First-principles data

PBE+D3(BJ) gives Cd4SeTe3 (space group P3m1) (+2% biaxial strain in the (0001) plane, other dimensions held) a theoretical minimum direct band gap of 0.290 eV.
GW (G0W0@PBE) gives Sb$_2$S$_3$ (space group R$\bar{3}$m) a theoretical minimum direct band gap of 0.404 eV. Experiment gives Sb2S3 (Pnma) a smallest direct gap of 1.72 eV (single crystal, optical absorption).